crystal & space group & case & theory & remark & result & experimental value \\
\hline
ordered ZnSe$_{0.5}$Te$_{0.5}$ & P3m1, #156 & - & GGA-PBE & - & atomic volume 26.5 A^3/atom & - \\
beta-TaNO (001) & - & 7.7 Å slab & rSCAN & - & ionisation energy 7.24 eV & - \\
NiCo2SiGe & P-6m2 & (11-20) surface, 5.7 Å film & GGA-PBE & - & DOS near E$_F$ (about ±0.2 eV) 1.217 states/eV per atom & - \\
In$_4$Ga$_2$PSb$_5$ & P3m1, #156 & - & GGA-PBEsol & - & unit cell dimension a 4.423 Å; cell length c 21.93 Å; ρ 5.535 g/cm³; mean nearest-neighbour distance 2.663 Å; average distance from P to its 4 nearest neighbors 2.588 Å & - \\
TiVGe$_4$ (110) & F222, #22 & 8.5 Å slab & r²SCAN & doubtful: it includes the strain energy of another functional's geometry & γ$_{surf}$ 1.52 J m-2 & - \\
Fe$_2$NiAl$_3$ & P$\bar{3}$m1, #164 & - & GGA-PBEsol & doubtful & DOS near E$_F$ (about ±0.4 eV) 0.595 states/eV per atom & - \\
InAl$_5$ & C2/m, #12 & - & revTPSS & - & DOS near E$_F$ (about ±0.4 eV) 0.429 states/eV per atom & - \\
HfSSe & P3m1 & sheet, 5 layers & HSE06@PBE & - & calculated band gap E$_g$ 1.35 eV & - \\
ordered Sn$_{0.5}$Ge$_{0.5}$O$_2$ (100) & Cmmm, #65 & 13.1 Å slab & vdW-DF-cx & - & ionisation energy 7.91 eV & - \\
ordered SrAl$_{1.5}$In$_{0.5}$S$_4$ & Pm, #6 & - & GGA-PBE & doubtful & m$_h$* (harmonic average over directions) 0.959 m_0 & - \\
ordered SnS$_{1.5}$Se$_{0.5}$ & P3m1, #156 & vanadium-on-Sn substitution (site 4 of 4), 1 in every 12 substituted & PBE+D3(BJ) & - & substitution energy -0.49 eV & - \\
MoVS4 & P-6m2 & - & PBE+D3(BJ) & - & DOS near E$_F$ (about ±0.4 eV) 0.295 states/eV per atom; spin polarization around the Fermi energy -18.95 %; maximum spin magnetic moment on a single atom 0.603 μB & - \\
Rb2LiAu3 & P-3m1 & - & r2SCAN+SOC & doubtful: the cell and its end members may not have kept one structure & mixing enthalpy with respect to Pm$\bar{3}$m RbAu and Pm$\bar{3}$m LiAu 28.15 meV/atom & - \\
ordered In$_{0.5}$Ga$_{0.5}$S & R3m, #160 & two-dimensional crystal, 1 layer thick & optB88-vdW & doubtful & ionisation energy 6.77 eV & - \\
β-silicon nitride & - & neutral missing N atom (site 2 of 2), 28-atom supercell & GGA-PBEsol & doubtful & net spin magnetic moment per cell 0.305 μB; maximum spin magnetic moment on a single atom 0.043 μB & - \\
Co$_2$PdPt$_3$Ni$_2$ & Amm2, #38 & - & PET-OMat-S (machine-learned potential) & - & formation enthalpy -0.07 eV/atom & - \\
GeBi$_2$Te$_4$ & R3m, #160 & two-dimensional crystal, 1 layer thick & rVV10 & doubtful & ionisation energy 4.76 eV & - \\
antifluorite diiridium phosphide (111) & - & 16.1 Å slab & rev-vdW-DF2 & doubtful & DOS near E$_F$ (about ±0.2 eV) 0.324 states/eV per atom & - \\
ordered K$_{0.25}$Li$_{0.75}$NbO$_3$ & R3, #146 & - & MACE-MPA-0 (machine-learned potential) & - & formation enthalpy -2.59 eV/atom & - \\
orthorhombic nickel germanide (100) & Pnma, #62 & 8.1 Å slab & GGA-PBE & - & electron work function 4.60 eV & - \\
CdSn$_3$O$_4$ & Amm2, #38 & two-dimensional crystal, 1 layer thick & LDA & - & cleavage energy 0.55 J m-2 & - \\
TiSi & Cmmm & (100) surface, 12.7 Å film & GGA-PBE & doubtful & DOS near E$_F$ (about ±0.2 eV) 0.592 states/eV per atom & - \\
Cs2CoNiCl6 & P-3m1 & neutral Cl vacancy, 30-atom cell, from the pure elements & r²SCAN & doubtful: it includes the strain energy of another functional's geometry & ΔE$_f$ 2.70 eV & - \\
InGa$_2$Sb$_3$ & I$\bar{4}$m2, #119 & neutral missing Sb atom (next to 4 Ga), 30-atom cell, μ$_i$ = μ$_i$(pure element) & WC & doubtful: it includes the strain energy of another functional's geometry & ΔE$_f$ 2.78 eV & - \\
Mg$_3$Cu$_2$Ag$_3$ & C222, #21 & - & GGA-PBEsol & - & DOS near E$_F$ (about ±0.4 eV) 0.281 states/eV per atom; mixing enthalpy with respect to C222 Mg$_3$Cu$_5$ and C222 Mg$_3$Ag$_5$ 23.26 meV/atom & - \\
rock-salt LaTe & Fm-3m & - & SevenNet-l3i5 (machine-learned potential) & - & formation enthalpy -1.60 eV/atom & formation enthalpy -279.2 kJ/mol, or -1.447 eV/atom (298 K, Knudsen effusion mass spectrometry) \\
beta-indium monoselenide & - & - & PBE+D3(BJ) & - & atomic volume 29.2 A^3/atom & - \\
Zn2STe & P3m1 & - & GGA-PBEsol & - & unit cell dimension a 4.031 Å; cell length c 6.635 Å & - \\
L12 AgPt3 & Pm-3m & - & r2SCAN+rVV10 & doubtful: it includes the strain energy of another functional's geometry & formation enthalpy 0.01 eV/atom & - \\
zinc silicon nitride (11$\bar{2}$0) & R3m, #160 & 9.2 Å slab & LDA & - & ionisation energy 5.58 eV & - \\
AgCuAs₂S₂ & Pmn2₁, no. 31 & (100) surface, film thickness 5.7 Å & GGA-PBEsol & - & ionisation energy 5.01 eV & - \\
ZrTa$_4$C$_5$ (100) & C2/m, #12 & 13.7 Å slab & GGA-PBEsol & - & DOS near E$_F$ (about ±0.2 eV) 0.334 states/eV per atom & - \\